YTa₂Si₂ [I4/mmm, no. 139] | r²SCAN | average interband contribution to Im(ε) in the 800–2500 nm range: 20
C₁₃H₉CdNO₄ [C2/c, no. 15] | r2SCAN+rVV10 shifted to the HSE06 gap | threshold energy for direct absorption of 1 per micrometer: 4.67 eV | calculated E_onset − Eg: 0.05 eV | threshold energy for direct absorption of 10 per micrometer: 4.86 eV | linear absorption coefficient (direct transitions, 589 nm): 0.00 per μm | ideal PCE at 0.5 μm absorber thickness (direct transitions only): 0.0 %
BaYMg₂Au₄ [R3̄m, no. 166] | r²SCAN | bulk modulus B0: 60 GPa
ReH6Cl12 [P-1] | r2SCAN+rVV10 | net spin moment: 0.1 μB/atom
La₅Au₂C₂ [Pbam, no. 55] | r²SCAN | net spin moment μS from a spin-orbit calculation: 0.81 μB per formula unit
Zr₂Ti₂Co [C2/m, no. 12] | r²SCAN | Co-site Vzz: 5.86 ×10²¹ V/m² | asymmetry parameter of the electric field gradient at Co: 0.98 | magnitude of CQ(Co): 59.5 MHz | Co NQR frequency ν_NQR (highest line): 11.4 MHz
Zr₂TaZn₆ [P6/mmm, no. 191] | r²SCAN | formation enthalpy: -0.2 eV/atom
Ag₆Cu₃F₁₄ [P1, no. 1] | r2SCAN+U | spontaneous magnetization: 0.19 T | spin polarisation P(EF): -100 %